| Crystal | Symmetry | Case | Theory | Remark | Defect formation energy [eV] |
|---|---|---|---|---|---|
| hexagonal W3Se2Te4 | No. 187 | point defect V(Te)[0] (site 1 of 2), 36-atom cell, chemical potentials of the pure elements | GGA-PBEsol | doubtful: it includes the strain energy of another functional's geometry | 2.25 |
| rhombohedral Cd3Zn4Se7 | No. 146 | point defect V(Se)[0] (next to 2 Cd and 2 Zn), 28-atom cell, chemical potentials of the pure elements | DFT-LDA | doubtful: it includes the strain energy of another functional's geometry | 3.14 |
| trigonal Hf3Sn2S5Se5 | No. 156 | point defect V(Se)[0] (site 3 of 5), 45-atom cell, chemical potentials of the pure elements | r²SCAN | doubtful: it includes the strain energy of another functional's geometry | 3.70 |
| trigonal Ag2Cu5Al5 | No. 156 | point defect Cu(Al)[0] (site 5 of 5), 48-atom cell, chemical potentials of the pure elements | r²SCAN | doubtful | -0.51 |
| monoclinic In3GaSe2S2 | No. 8 | point defect V(In)[0] (next to 1 Ga, 1 S and 2 Se), 24-atom cell, chemical potentials of the pure elements | optB86b-vdW | doubtful: it includes the strain energy of another functional's geometry | 2.86 |
| orthorhombic WMo7N4 | No. 25 | point defect V(Mo)[0] (site 6 of 7), 24-atom cell, chemical potentials of the pure elements | OFR2 | doubtful: it includes the strain energy of another functional's geometry | 1.68 |
| hexagonal GeSi5 | No. 186 | point defect Ge(Si)[0] (site 2 of 5), 48-atom cell, Ge-rich growth conditions | PET-OMat-S (machine-learned potential) | - | 0.05 |
| Si4GeSn3 | Amm2 | neutral Si vacancy (site 1 of 3), 32-atom cell, from the pure elements | r²SCAN | doubtful: it includes the strain energy of another functional's geometry | 1.56 |
| NbW | P4/nmm | neutral Nb vacancy, 32-atom cell, W-rich | r²SCAN | - | 3.97 |
| trigonal SnGeSiO6 | No. 149 | point defect Li(i)[0], 27-atom cell, chemical potentials of the pure elements | BLYP+D3(BJ) | doubtful: it includes the strain energy of another functional's geometry | -0.94 |
| rhombohedral Y3Mn3S8 | No. 166 | point defect S(Mn)[0] (6-fold site), 28-atom cell, chemical potentials of the pure elements | N12 | not the ground state; doubtful: it includes the strain energy of another functional's geometry | 3.34 |
| rhombohedral ScGa3Al2N6 | No. 146 | point defect V(Al)[0] (site 1 of 2), 48-atom cell, chemical potentials of the pure elements | r2SCAN+rVV10 | - | 9.62 |
| trigonal SnGe10Si | No. 156 | point defect Si(Sn)[0], 48-atom cell, chemical potentials of the pure elements | r2SCAN-L | doubtful: it includes the strain energy of another functional's geometry | -0.32 |
| trigonal CsScHgF6 | No. 149 | point defect Kr(i)[0], 27-atom cell, chemical potentials of the pure elements | DFT-LDA | doubtful: it includes the strain energy of another functional's geometry | 0.63 |
| Sb6SSe3Te5 | P1 | neutral Se vacancy (site 2 of 3), 30-atom cell, from the pure elements | HSE06+D3(BJ) | doubtful: it includes the strain energy of another functional's geometry | 1.61 |
| tetragonal ZrPd5Ag2 | No. 139 | point defect H(i)[0], 32-atom cell, chemical potentials of the pure elements | r2SCAN+D3(BJ) | - | 0.08 |
| orthorhombic Ca3Mg2Al | No. 65 | point defect V(Al)[0], 36-atom cell, chemical potentials of the pure elements | r2SCAN+D3(BJ)-ATM | doubtful | 0.81 |
| trigonal TiNbGaC | No. 164 | point defect Nb(Ga)[0], 32-atom cell, chemical potentials of the pure elements | r²SCAN | - | 1.81 |
| Cs3KCl4 | Cmmm | neutral K vacancy, 32-atom cell, from the pure elements | TM | doubtful: it includes the strain energy of another functional's geometry | 5.19 |
| Zr3TiN4 | I4/mmm | neutral Zr vacancy (site 1 of 2), 32-atom cell, from the pure elements | PET-OMat-S (machine-learned potential) | - | 3.26 |
| rhombohedral Rb3K2AuBi2 | No. 166 | point defect Rb(Au)[0], 32-atom cell, chemical potentials of the pure elements | HSE | - | 1.83 |
| Ba5Ag2Sn | Fmmm | neutral Sn vacancy, 32-atom cell, from the pure elements | DFT-LDA | doubtful: it includes the strain energy of another functional's geometry | 2.85 |
| orthorhombic Ba2ScTaO6 | No. 38 | point defect O(i)[0], 30-atom cell, chemical potentials of the pure elements | HSE | doubtful: it includes the strain energy of another functional's geometry | 1.08 |
| RbK2LaI6 | R3 | neutral La-on-K antisite (site 2 of 2), 30-atom cell, from the pure elements | rev-vdW-DF2 | - | 1.75 |
| MgZnO2 | P3m1 | neutral He interstitial, 36-atom cell, from the pure elements | SCAN | doubtful: it includes the strain energy of another functional's geometry | 1.05 |
| trigonal BaCaAu2As2 | No. 164 | point defect Ba(i)[0], 24-atom cell, chemical potentials of the pure elements | HSE | doubtful: it includes the strain energy of another functional's geometry | 2.53 |
| tetragonal CaLa2CoBi | No. 123 | point defect Ca(La)[0], 30-atom cell, chemical potentials of the pure elements | MACE-MPA-0 (machine-learned potential) | - | 0.41 |
| InGa2Te3 | - | point defect V(Te)[0] (site 2 of 6) in a sheet, 36-atom cell, chemical potentials of the pure elements | SevenNet-0+D3(BJ) (machine-learned potential) | - | 1.68 |
| tetragonal Sc5Ni2Bi | No. 140 | point defect V(Bi)[0], 32-atom cell, chemical potentials of the pure elements | GGA-PBEsol | - | 2.91 |
| orthorhombic NbMo2ReS8 | No. 25 | point defect V(Mo)[0] (site 1 of 2), 24-atom cell, chemical potentials of the pure elements | r2SCAN+D3(BJ) | - | 5.67 |
| rhombohedral In6AlP6As | No. 160 | point defect Li(i)[0], 42-atom cell, chemical potentials of the pure elements | r²SCAN | doubtful | 0.30 |
| monoclinic Rb2LaBiSe4 | No. 10 | point defect Rb(La)[0], 32-atom cell, chemical potentials of the pure elements | HSE | doubtful: it includes the strain energy of another functional's geometry | 6.59 |